CTe3O (Cm, no. 8) by r2SCAN+rVV10 → computed band gap 0.00 eV
wolframite-type ScTaO4 by r2SCAN+D3(BJ) → computed band gap 4.70 eV
ordered PbS0.2Te0.8 (I4/mmm, no. 139), +1.5% uniaxial strain along [100] by revPBE → computed band gap 0.49 eV
ordered Cs0.5Rb0.5GeBr3 (P4/mmm, no. 123) by HSE06 → computed band gap 1.26 eV
1T-SnSe2 (P-3m1, no. 164) by B3LYP → computed band gap 1.38 eV; vs observed: band gap = 1.0 eV (n-type)
MnZnO2 (Pmc21, no. 26) by optB88-vdW → computed band gap 0.00 eV
ordered Ge0.125Si0.875 (R3m, no. 160), +2% biaxial strain in the (0001) plane, other dimensions held by GFN1-xTB (tight binding) → computed band gap 0.48 eV
Ca2NH (P-3m1, no. 164), on the lattice of Ca2NF by GW (G0W0@PBE) → computed band gap 2.58 eV